Calculated properties

When [Cd(NO₃)(OH)(H₂O)₄](aq) (distorted octahedral, singlet, ligand bound by 1 O; ligand, in any protonation state: nitrate) is calculated with ωB97M-V/SMD//B3LYP-D4 with no outer waters, the Cd charge in Knizia's intrinsic atomic orbital scheme is 1.57 e, the intrinsic atomic orbital (IAO) charge of the NO₃ ligand is -0.88 e, the mean IAO charge of the aqua ligands is 0.02 e, the IAO partial charge of the OH ligand is -0.77 e and the IAO partial charge of the most positively charged hydrogen atom is 0.431 e. We ran ωB97M-V/SMD//B3LYP-D4 with no outer waters on aqueous [Cd(C6H4O2)(H2O)3] (distorted square pyramidal, singlet, ligand bound by 2 phenolic O; ligand, in any protonation state: catecholate) and found that its Cd charge in Knizia's intrinsic atomic orbital scheme is 1.57 e, its intrinsic atomic orbital charge on the catecholate ligand is -1.75 e, its mean IAO charge of the aqua ligands is 0.06 e and its IAO partial charge of the most positively charged hydrogen atom is 0.433 e. When the [Cd(C₂H₈N₂)(H₂O)₄]²⁺ complex in water (octahedral, singlet, ligand bound by 2 amine N; ligand, in any protonation state: ethylenediamine) is calculated with ωB97M-V/SMD//B3LYP-D4 with no outer waters, the Cd charge in Knizia's intrinsic atomic orbital scheme is 1.55 e, the intrinsic atomic orbital charge on the ethylenediamine ligand is 0.22 e, the mean IAO charge of the aqua ligands is 0.06 e and the IAO partial charge of the most positively charged hydrogen atom is 0.431 e. When the [CdF₂(OH)(H₂O)]⁻ anion in water (distorted tetrahedral, singlet) is calculated with ωB97M-V/SMD//B3LYP-D4 with no outer waters, the Cd charge in Knizia's intrinsic atomic orbital scheme is 1.58 e, the mean IAO charge of the coordinated fluorine atoms is -0.90 e, the IAO partial charge of the OH ligand is -0.83 e, the q_IAO(H2O ligand) is 0.05 e and the IAO partial charge of the most positively charged hydrogen atom is 0.429 e. When [Cd(C₂O₄)(H₂O)₄](aq) (octahedral, singlet, ligand bound by 2 carboxyl O; ligand, in any protonation state: oxalate) is calculated with ωB97M-V/SMD//B3LYP-D4 with no outer waters, the Cd charge in Knizia's intrinsic atomic orbital scheme is 1.59 e, the intrinsic atomic orbital charge on the oxalate ligand is -1.83 e, the mean IAO charge of the aqua ligands is 0.06 e and the IAO partial charge of the most positively charged hydrogen atom is 0.432 e. When [Cd(H₂O₂)(OH)₂(H₂O)₂](aq) (distorted square pyramidal, singlet, ligand bound by 1 OH, protonated at O and coordinated O; ligand, in any protonation state: peroxide) is calculated with ωB97M-V/SMD//B3LYP-D4 with no outer waters, the Cd charge in Knizia's intrinsic atomic orbital scheme is 1.54 e, the intrinsic atomic orbital (IAO) charge of the H₂O₂ ligand is -0.13 e, the mean q_IAO per OH ligand is -0.75 e, the mean IAO charge of the aqua ligands is 0.04 e and the IAO partial charge of the most positively charged hydrogen atom is 0.428 e. When [Cd(NO₃)₂(H₂O)₄](aq) (pentagonal bipyramidal, singlet, ligand bound by 3 O; ligand, in any protonation state: nitrate) is calculated with ωB97M-V/SMD//B3LYP-D4 with no outer waters, the Cd charge in Knizia's intrinsic atomic orbital scheme is 1.59 e, the mean q_IAO per NO₃ ligand is -0.89 e, the mean IAO charge of the aqua ligands is 0.05 e and the IAO partial charge of the most positively charged hydrogen atom is 0.433 e.